Calculated properties

Formula, Case, Theory, E_mix (reference: Mo2SeS3 and Mo2TeS3 sheets of the same type) [meV atom⁻¹]
Mo4TeSeS6, nanosheet, SevenNet-l3i5 (machine-learned potential), 1.953